First-principles data

Q: What does PET-OMat-S (machine-learned potential) give for Sb (space group Pm-3m)?
A: The shear modulus (Hill average) is 28.39 GPa, the Young's modulus (Hill average) is 68.43 GPa, the elastic constant C11 is 133.5 GPa, the elastic constant C12 is -8.71 GPa, the elastic constant C44 is 13.63 GPa and the Poisson's ratio (Hill average) is 0.205.
As measured, Sb (A7, R-3m) has a shear modulus of 20.7 GPa. As measured, Sb (R-3m) has a Poisson's ratio of 0.33 (293 K). As measured, Sb (rhombohedral, R-3m) has a Young's modulus of 78 GPa.

Q: What does GGA-PBEsol give for Si3Ge3N8 (space group Pm) (-2.25% biaxial strain in the (001) plane, other dimensions held)?
A: The energy relative to the unstrained cell is 18.98 meV/atom and the mean in-plane stress, positive in tension is -12.39 GPa.

Q: What does SevenNet-0 (machine-learned potential) give for IrNi3CuAl5 (space group P4mm) (remark: without LO-TO splitting)?
A: The highest zone-center phonon frequency is 345 cm⁻¹.

Task: estimate the HSEsol result for a 2D sheet of gallium aluminum oxide GaAlO3.
Answer: calculated band gap 3.07 eV